- AlCp adsorbed on Al-terminated D023-ZrAl3(110): detailed balance with unit sticking on r2SCAN+rVV10//rev-vdW-DF2 (remark: the same calculation in rev-vdW-DF2 missed its lab check on binding energies) log10 of the desorption rate constant in s⁻¹ (200 °C) -5.6, log10 of the desorption rate constant in s⁻¹ (300 °C) -1.9, log10 of the desorption rate constant in s⁻¹ (400 °C) 0.7